Simulation summary

DFT-r2SCAN predicts that alpha-ZnAl$_2$S$_4$ has a r2SCAN high-frequency relative permittivity of 5.80.
r2SCAN+rVV10 gives ZnBeS$_2$ (11$\bar{2}$0) [R3m, #160] an ionization potential (IP) of 6.35 eV.
DFT-r2SCAN gives Sc$_2$Ir$_6$B (331) [Fm$\bar{3}$m, #225] a surface energy of 2.80 J/m2.
RPBE predicts that AlB2-type HfB$_2$ (10$\bar{1}$1) has a C adsorption energy (RPBE) of 1.99 eV.